harmonic transition-state theory on optB88-vdW//rev-vdW-DF2 gives the reaction Hf(CH3)2Cp2* → Hf(CH3)Cp2* + CH3* on Hf/N-terminated HfN(100) (remark: the same calculation in rev-vdW-DF2 missed its lab check on barriers) a log10 k<sub>b</sub> (s⁻¹ per site, unit coverages) at 300 °C of -0.5 and a log10 of the fraction of gas-phase collisions with the surface that lead to reaction at 300 °C of -0.7.

r²SCAN+rVV10 gives a single W adatom on 1 ML pseudomorphic Ir/Cu(111) (remark: the adatom is metastable, as it's lower once it enters or rearranges the surface; the adatom is partly embedded, or the surface buckles under it; the added element's arrangement is assumed) an energy change when the adatom swaps with a surface atom of -0.677 eV.